Computed values

r2SCAN predicts that Pb2FeWO6 (Fm-3m) (on the lattice of Ba2FeWO6) has an average nearest-neighbor distance of 2.147 Å and an avg. NN distance at the Pb site (12 neighbors) of 2.862 Å.
HSE06 predicts that AlN (F-43m) (+3.6% shear strain between [001] and [110]) has an average nearest-neighbor distance of 1.876 Å, a shortest N–neighbor distance in the first coordination shell of 1.876 Å and a largest N–ligand distance in the first coordination shell of 1.906 Å.
r2SCAN gives SrOF (C2/m) (on the lattice of CaOF) an average nearest-neighbor distance of 2.048 Å and an avg. NN distance at the Sr site (8 neighbors) of 2.384 Å.
r2SCAN+D3(BJ) predicts that 1T-TiSe2 (+4.5% shear strain between [1-100] and [0001]) has an average nearest-neighbor distance of 2.543 Å, a shortest Ti–neighbor distance in the first coordination shell of 2.543 Å and a largest Ti–ligand distance in the first coordination shell of 2.548 Å.